With r2SCAN meta-GGA, we obtain for an In atom (neighbours O at 2.07, 2.09, 2.12 and 2.26 Å; nearest metal Ga at 2.81 Å; 2.02 Å from the defect) at an O vacancy holding one H (charge 0; as H on metal; the missing O was bonded to 2 In, 1 Ga and 1 Zn; nearest metals Zn at 1.9 Å, Ga at 1.9 Å, In at 2.0 Å, In at 2.4 Å and Zn at 3.2 Å) in amorphous phase of InGaZnO4 (3 K/ps quench) (remark: not checked against measurements; a learned potential made the glass; it may ionize in a larger cell; this method's Ga and In couplings were 30 to 70% too small in two measured radicals; the isotropic part lacks core polarization; this form is never the stable one in HSE06) a ¹¹⁵In isotropic hyperfine coupling constant of 1520 MHz, a ¹¹⁵In A-tensor principal value (smallest by absolute value) of 1455 MHz, a principal ¹¹⁵In hyperfine coupling constant of intermediate magnitude of 1463 MHz and a ¹¹⁵In hyperfine coupling tensor principal component (largest in magnitude) of 1641 MHz.